DFT results

We ran PBE on the (100) tetragonal ZrO2 surface (P42/nmc, #137) (16.3-Å-thick slab) and found that its valence band maximum below the vacuum level is 5.67 eV.